Task: estimate the r2SCAN, harmonic result for triclinic Nb11VB23H (P1, No. 1) (element: H).
Answer: RMS displacement of H along one axis at 298 K (r2SCAN) 0.135 Å